Task: estimate the r²SCAN+rVV10 result for Ni₃Sn₄(001)/LuMg(100).
Answer: work of separation 2.71 J/m2, shortest nearest-neighbour distance across the interface 2.49 Å and contact potential 1.22 eV

Task: estimate the r²SCAN+rVV10 result for ZrS₂(0001)/La₂O₂S(0001), fit 2.
Answer: work of separation 0.371 J/m2, shortest nearest-neighbour distance across the interface 2.89 Å and interface dipole Δ 0.509 eV

Q: What does r²SCAN+rVV10 give for Hf(0001)/HfRu(110)?
A: The work of separation is 4.19 J/m2, the shortest nearest-neighbour distance across the interface is 2.63 Å and the contact potential is 0.134 eV.

Task: estimate the r²SCAN+rVV10 result for Zn(0001)/TaO₂(100), fit 3.
Answer: work of separation 0.420 J/m2, shortest nearest-neighbour distance across the interface 2.03 Å and contact potential -0.245 eV

Task: estimate the r²SCAN+rVV10 result for RuAl(110) on Sr-ended SrHfO3(101) (orthorhombic perovskite structure) (remark: this method failed a lab check: a work of adhesion's change between two substrates).
Answer: work of separation 1.11 J/m2, work of adhesion (capped at twice the metal surface energy) 1.11 J/m2 and equilibrium contact angle 126 °

Task: estimate the r²SCAN+rVV10 result for Cu₃Al(021)/LaSe(100).
Answer: work of separation 1.82 J/m2, shortest nearest-neighbour distance across the interface 2.69 Å and contact potential 2.58 eV

Task: estimate the r²SCAN+rVV10 result for ScGe₂(010)/Bi₂TeO₆(010) (remark: this method failed a lab check: work of separation).
Answer: work of separation 3.31 J/m2

Q: What does r²SCAN+rVV10 give for Fm-3m Pt(110) on Fm-3m Ir(110), fit 4?
A: The work of separation is 6.08 J/m2, the shortest nearest-neighbour distance across the interface is 2.73 Å and the contact potential is 0.458 eV.